Simulation summary

## 4H-SiC (space group P6$_3$mc), Pd-for-C substitution, 4H, hex. C site, net charge +2, 1E+20 defects/cc, excl. free-carrier scattering, orientation avg.
r2SCAN + T-matrix and Boltzmann transport results
remark: this method missed its lab check on dopants that give free carriers; the defect's scattering is probably a little low
lattice thermal conductivity at 200 K: 206 W/(m K)
lattice thermal conductivity at 400 K: 125 W/(m K)
lattice thermal conductivity at 600 K: 91.1 W/(m K)